DFT results

HSE predicts that FeSc<sub>2</sub>Mg [P4/mmm] (remark: doubtful: differences from other cells or methods may come from unequal k-meshes, smearings or other settings) has an elastic stiffness c44 of 73.49 GPa.

PET-OMat-S (machine-learned potential) gives TaNbCr4Mo2 [P-4m2] an elastic stiffness c44 of 66.74 GPa, a Poisson's ratio (Voigt–Reuss–Hill average) of 0.335, a polycrystalline longitudinal sound velocity of 5.798 km/s, a S-wave velocity of the polycrystalline material of 2.888 km/s and a Debye temperature Θ<sub>D</sub> from the average sound velocity of 397.3 K.

r²SCAN predicts that Ca2N2S [C2/c] (at 4 GPa) has a maximum distance from N to its first-shell neighbors of 1.239 Å and a volumetric strain of -5.841 %.

GGA-PBEsol gives ordered AgGaSe<sub>1.5</sub>S<sub>0.5</sub> [Fmm2] a D(E) averaged from about 0.2 eV below to about 0.2 eV above E<sub>F</sub> of 0.046 states/eV per atom.